* intermetallic CoPtCu<sub>12</sub> [No. 148]: HSE12s (remark: not the ground state; doubtful: it includes the strain energy of another functional's geometry) energy of mixing from PtCu6 and CoCu6 in the R-3 structure 1.225 meV/atom